At the RPBE level, Cu diffusion along the symmetric tilt grain boundary of hcp Ru with boundary plane (10-12) and tilt axis [1-210] (remark: the same calculation in r2SCAN missed its lab check) shows a ΔE_sub of Cu relative to the most stable Cu state there of 0.00 eV, an energy of substitutional Cu paired with an Ru-site vacancy, relative to the lowest-energy Cu state there of 1.29 eV and an energy penalty for Cu as an interstitial or interstitialcy relative to its most stable state there of 3.22 eV.

At the PBEsol level, Cu solute diffusion along the fcc-Al Σ7 (321)/[-111] symmetric tilt GB (remark: the same calculation in r2SCAN missed its lab check) shows a ΔE_sub of Cu relative to the most stable Cu state there of 0.00 eV, an energy of substitutional Cu paired with an Al-site vacancy, relative to the lowest-energy Cu state there of 0.32 eV and an energy penalty for Cu as an interstitial or interstitialcy relative to its most stable state there of 0.08 eV.